First-principles data

We ran r2SCAN meta-GGA on Mn3Cr5Fe3Si5 (R3m, #160) ((0001)-plane biaxial strain: +3%) (remark: doubtful) and found that its V/N is 13 Å³ per atom.
When As4S3Te3 (Cm, #8) is calculated with PET-OMat-S+D3(BJ) (machine-learned potential), the V/N is 24 Å³ per atom.
When Ta3Mo5 (Imm2, #44) is calculated with HISS, the V/N is 16 Å³ per atom.
When Ag2GeSSe2 (Cmc21) (-2.4% biaxial strain in the (001) plane) is calculated with DFT (PBEsol), the V/N is 23 Å³ per atom.